According to DFT (LDA), Ag4Cd2SiGeS4Se4 (Amm2) (remark: doubtful: it includes the strain energy of another functional's geometry) has an excess enthalpy over a mechanical mixture of Fmm2 Ag2CdSiS2Se2 and Fmm2 Ag2CdGeS2Se2 of 0.810 meV per atom.